DFT results

amorphous SiO2 with 4.1 OH per nm², carrying the product of O-H* + Ru(EtCp)(dmpd) → O-Ru(EtCp)* + Hdmpd, reaction Ru(EtCp)* + H2 → RuH(EtCp)* + H* (with that H on an atom that held the fragment), 1.45 nm² cell / ωB97M-V//r²SCAN+rVV10 (remark: not checked against measurements; one patch of a glass that a learned potential made; the precursor's own reaction is doubtful; the product is barely a minimum; the reference surface isn't in its lowest form; the reference surface relaxed to a lower form; the slab has a lower form) / reaction energy to the adsorbed products, relative to the separated reactants: 0.45 eV
CHCHCHCH(C)O(a) → CHCCHCH(C)O(a) + H(a) on the Mo(111) facet / RPBE//rev-vdW-DF2 (remark: not checked against measurements) / ΔEr (each adsorbed species calculated separately): 0.10 eV
the reaction CHCHCHCHC* + O* → CHCCHCHC* + OH* on Ru(10-11) / r²SCAN+rVV10//rev-vdW-DF2 (remark: not checked against measurements) / ΔEr (each adsorbed species calculated separately): 0.51 eV